Calculated properties

* ordered InP0.25As0.25Sb0.5 (P3m1, trigonal): PBEsol density 5.485 g/cm³, mean distance to the nearest neighbour 2.671 Å, lattice constant a 4.414 Å, lattice constant c 14.51 Å, mean distance from the In site to its 4 nearest neighbours 2.712 Å
* TiSiO4 (Cmmm, orthorhombic), (001) plane strained biaxially by +1%, remaining dimensions unchanged: PBE computed smallest direct gap 1.124 eV
* GeSb2S4 (R3m, rhombohedral), at 1.5 GPa: r²SCAN+rVV10 computed band gap 0.20 eV
* CuPt-ordered GaP0.5As0.5, +1.5% isotropic strain within the (11-20) plane: HSE06@PBE computed smallest direct gap 1.526 eV; vs lab value: GaP0.5As0.5 (alloy, F-43m): smallest direct gap = 2.04 eV (polycrystal, 1e+17 carriers per cm³, 300 K, electroreflectance)